Calculated properties

Task: estimate the HSE06 result for the (001) surface of Ag2CuPSe4 in I-4 (ending in Ag (out of AgCu) over 2 Se, from the bulk band edges).
Answer: ionization energy 5.3 eV

Q: What does r2SCAN give for YScO₂S(100) surface in P4mm (terminated by half a layer of YO, with ScOS beneath, from the bulk band edges)?
A: The ionization energy is 4.5 eV.

Q: What does HSE06 give for PtB₂S₄O₁₆(1̄11) surface in P1̄ (terminated by O (out of BO), with O, B (out of BO) and 4 O beneath, from the bulk band edges)?
A: The ionization energy is 8.4 eV.

Q: What does r2SCAN give for the (11-20) surface of Gd3CuSiS7 in P63 (ending in Gd (out of GdS) over Gd, S (out of GdS) and S, from the bulk band edges)?
A: The ionization energy is 4.2 eV.

Task: estimate the HSE06 result for the (100) surface of WO3 in P212121 (ending in W over O, from the bulk band edges).
Answer: ionization energy 9.4 eV

Q: What does r2SCAN+rVV10 give for ordered Mg₀.₂₅Cd₀.₇₅Se(100) surface in P4̄3m (terminated by half a layer of Cd, with 2 Se beneath, from the bulk band edges)?
A: The ionization energy is 5.9 eV.

Q: What does HSE06 give for scheelite-type lithium scandium tetrafluoride(101) surface (F-terminated, with Li beneath, from the bulk band edges)?
A: The ionization energy is 10.8 eV.

Task: estimate the HSE06 result for X2-erbium oxyorthosilicate(001) surface (Er-terminated, with O, O, O, Er and 2 O beneath, from the bulk band edges) (remark: 4f levels left out).
Answer: ionization energy 6.8 eV